First-principles data

Task: estimate the ωB97M-V//ωB97X-D3(BJ) result for the gas-phase dissociative ionization e⁻ + RuH2F2 → RuH2F + F⁺ + 2 e⁻ (remark: not checked against measurements; a species has a lower, rearranged form).
Answer: thermochemical threshold at 0 K 22.15 eV